When Ti4N3 [I4/mmm] is calculated with SevenNet-0 (machine-learned potential) (remark: without LO-TO splitting), the ω_max(Γ) is 616 cm⁻¹.

When GaAlPSb [P3m1] (+1.12% shear strain between [0001] and [11-20]) is calculated with PBEsol (remark: without LO-TO splitting), the ω_max(Γ) is 416 cm⁻¹.